Calculated properties

Calculations on tetragonal Pb6CdTe7 (I4/mmm) with vdW-DF (remark: doubtful: it includes the strain energy of another functional's geometry) yield an energy of formation of -0.42 eV per atom.
With DFT-LDA, we obtain for cubic MgSiF6 (Fm-3m) an energy of formation of -3.60 eV per atom.
With TM, we obtain for orthorhombic Sr2CdO3 (Immm) an energy of formation of -2.26 eV per atom.
Calculations on orthorhombic YWO4 (Cmmm) with BEEF-vdW yield an energy of formation of -2.65 eV per atom.
With optB88-vdW, we obtain for monoclinic AlGa2AsO7 (Cm) (remark: doubtful: it includes the strain energy of another functional's geometry) an energy of formation of -2.04 eV per atom.
Calculations on monoclinic InAlSe2 (C2/c) with r2SCAN+rVV10 yield an energy of formation of -0.79 eV per atom.
Calculations on tetragonal CaMgPt2Al (I-4m2) with PET-OMAD-S (machine-learned potential) yield an energy of formation of -0.85 eV per atom.
Calculations on In4NAs2Bi (P3m1) with PET-MAD-S 1.6 (machine-learned potential) yield an energy of formation of -0.01 eV per atom.
With r2SCAN-L, we obtain for rhombohedral LaCu2Ga (R-3m) an energy of formation of -0.35 eV per atom.
With SevenNet-0 (machine-learned potential), we obtain for orthorhombic V5Fe (Cmmm) an energy of formation of -0.11 eV per atom.
With GGA-PBEsol, we obtain for RbCuS (Cmcm) an energy of formation of -0.71 eV per atom.
Calculations on monoclinic Sr2In2O2Te3 (C2/m) with HSE yield an energy of formation of -1.46 eV per atom.